crystal; space group; case; method; result
AlGa₃As₃Sb; Pmm2, #25; -; DFT (r2SCAN); mixing energy relative to Al₄As₃Sb and Ga₄As₃Sb in the Pmm2 structure -7.483 meV/atom
Cs₂MnNiI₆; P3̄m1, #164; -; DFT (PBE); largest atomic spin magnetic moment 4.302 Bohr magnetons
TiSnSe4; P3m1; neutral Se-on-Sn antisite, 24-atom cell; hybrid DFT (HSE06); "calculated widest band gap in the vicinity of the Fermi level 0.476 eV; calculated ε(lowest unoccupied) − ε(highest occupied) 0.476 eV"
Mo₂Se₃Te; P3m1, #156; neutral V_Mo defect (next to 3 Se and 3 Te), 24-atom cell; r²SCAN+D3(BJ); "mean outward displacement of first-shell atoms from the defect site -0.063 Å; largest host-atom relaxation distance 0.112 Å"